Computed values

TiSi2 in Fddd, free-standing 1.7 nm thick (001) film, with a the shortest axis and c the longest, 8 atomic layers, 300 K, current along [100]; PBEsol on rescaled r2SCAN geometries (remark: not checked against measurements); ballistic conductance per unit width 11.3 G₀/nm; area-normalized ballistic conductance 0.516 ×10¹⁵ S/m²; area-normalized ballistic conductance relative to bulk 0.768; conductivity normalised by its bulk value at the same constant τ 0.542
elemental ruthenium in P6$_{3}$/mmc, isolated 0.27 nm thick (11$\bar{2}$0) slab, 2 monolayers, 300 K, transport along [0001]; RPBE on rescaled r2SCAN geometries (remark: not checked against measurements; functionals differ widely on its moments); ballistic electrical conductance per unit width with a rigid -0.2 eV shift of the Fermi level 3.87 G₀/nm; ballistic electrical conductance per unit width with a rigid -0.1 eV shift of the Fermi level 3.67 G₀/nm; ballistic electrical conductance per unit width with a rigid +0.1 eV shift of the Fermi level 3.47 G₀/nm; ballistic electrical conductance per unit width with a rigid +0.2 eV shift of the Fermi level 3.47 G₀/nm
MoP in P-6m2, free-standing 3.98 nm thick (0001) film, 25 atomic layers, both faces Mo-terminated, 300 K, current along [1-100]; RPBE on rescaled r2SCAN geometries (remark: not checked against measurements); ballistic conductance per unit width 30.2 G₀/nm; area-normalized ballistic conductance 0.586 ×10¹⁵ S/m²; area-normalized ballistic conductance relative to bulk 0.981; conductivity normalised by its bulk value at the same constant τ 0.747
molybdenum in Im$\bar{3}$m, isolated 1.1 nm thick (100) slab, 7 atomic planes, ordered array of 10.1 H adatoms per nm² on the upper surface, at 300 K, current flow in the [011] direction; RPBE on rescaled r2SCAN geometries (remark: not checked against measurements); ballistic conductance per unit width 12.5 G₀/nm; area-normalized ballistic conductance 0.870 ×10¹⁵ S/m²; area-normalized ballistic conductance relative to bulk 0.745; conductivity normalised by its bulk value at the same constant τ 0.365
nickel monoaluminide in Pm$\bar{3}$m, isolated 1.29 nm thick (100) slab, 9-atomic-layer slab, Al termination on both surfaces, ordered O overlayer adsorbed on the upper one at a coverage of 6.1 atoms/nm², 300 K, current ∥ [010]; PBEsol on rescaled r2SCAN geometries (remark: not checked against measurements); ballistic conductance per unit width 13.7 G₀/nm; area-normalized ballistic conductance 0.827 ×10¹⁵ S/m²; area-normalized ballistic conductance relative to bulk 0.831; conductivity normalised by its bulk value at the same constant τ 0.637; ballistic conductance normalized to the clean-film value in the same crystallographic direction 0.864
Ir in Fm-3m, free-standing 1.77 nm thick (110) film, 13 atomic layers, 300 K, current along [1-10]; r2SCAN meta-GGA (remark: not checked against measurements); ballistic conductance per unit width 34.3 G₀/nm; area-normalized ballistic conductance 1.50 ×10¹⁵ S/m²; area-normalized ballistic conductance relative to bulk 0.748; conductivity normalised by its bulk value at the same constant τ 0.562
copper in Fm$\bar{3}$m, isolated 3.1 nm thick (111) slab, 15 atomic planes, ordered array of 9 H adatoms per nm² on the upper surface, at 300 K, current flow in the [10$\bar{1}$] direction; RPBE on rescaled r2SCAN geometries (remark: not checked against measurements); ballistic electrical conductance per unit width with a rigid -0.2 eV shift of the Fermi level 32.3 G₀/nm; ballistic electrical conductance per unit width with a rigid -0.1 eV shift of the Fermi level 32.6 G₀/nm; ballistic electrical conductance per unit width with a rigid +0.1 eV shift of the Fermi level 31.6 G₀/nm; ballistic electrical conductance per unit width with a rigid +0.2 eV shift of the Fermi level 32.3 G₀/nm
rhodium aluminide in Pm$\bar{3}$m, isolated 0.63 nm thick (110) slab, 3 atomic planes, ordered array of 8 F adatoms per nm² on the upper surface, at 300 K, current flow in the [1$\bar{1}$0] direction; RPBE on rescaled r2SCAN geometries (remark: not checked against measurements); ballistic conductance per unit width 3.00 G₀/nm; area-normalized ballistic conductance 0.363 ×10¹⁵ S/m²; area-normalized ballistic conductance relative to bulk 0.865; conductivity normalised by its bulk value at the same constant τ 0.641; ballistic conductance normalized to the clean-film value in the same crystallographic direction 0.548
cobalt disilicide in Fm$\bar{3}$m, isolated 1.24 nm thick (100) slab, 9-atomic-layer slab, Si termination on both surfaces, ordered F overlayer adsorbed on the upper one at a coverage of 7.1 atoms/nm², 300 K, current ∥ [011]; r2SCAN meta-GGA (remark: not checked against measurements); ballistic conductance per unit width 12.9 G₀/nm; area-normalized ballistic conductance 0.805 ×10¹⁵ S/m²; area-normalized ballistic conductance relative to bulk 1.01; conductivity normalised by its bulk value at the same constant τ 0.788; ballistic conductance normalized to the clean-film value in the same crystallographic direction 0.966
ruthenium monoaluminide in Pm$\bar{3}$m, isolated 0.63 nm thick (110) slab, 3 monolayers, 300 K, transport along [1$\bar{1}$0]; PBEsol + non-self-consistent spin-orbit coupling on rescaled r2SCAN geometries (remark: not checked against measurements); ballistic electrical conductance per unit width with a rigid -0.2 eV shift of the Fermi level 7.15 G₀/nm; ballistic electrical conductance per unit width with a rigid -0.1 eV shift of the Fermi level 6.96 G₀/nm; ballistic electrical conductance per unit width with a rigid +0.1 eV shift of the Fermi level 6.61 G₀/nm; ballistic electrical conductance per unit width with a rigid +0.2 eV shift of the Fermi level 6.45 G₀/nm
elemental rhodium in Fm$\bar{3}$m, isolated 2.28 nm thick (100) slab, 12 monolayers, 300 K, transport along [001]; RPBE on rescaled r2SCAN geometries (remark: not checked against measurements); ballistic electrical conductance per unit width with a rigid -0.2 eV shift of the Fermi level 53.3 G₀/nm; ballistic electrical conductance per unit width with a rigid -0.1 eV shift of the Fermi level 54.3 G₀/nm; ballistic electrical conductance per unit width with a rigid +0.1 eV shift of the Fermi level 54.1 G₀/nm; ballistic electrical conductance per unit width with a rigid +0.2 eV shift of the Fermi level 55.1 G₀/nm